Calculated properties

crystal & case & method & remark & E_ads of the molecule (negative = bound) [eV] \\
\hline
amorphous HfO2 with 6.7 OH/nm² & tetrakis(dimethylamido)hafnium adsorbed on a full inhibitor layer of FC6H4NH2 (bound by FC6H4NH2 + OH* → C6H5NF* + H2O; 3.3 per nm²), 1.19 nm² cell & r²SCAN+rVV10 & not checked against measurements; one patch of a glass that a learned potential made & -0.86 \\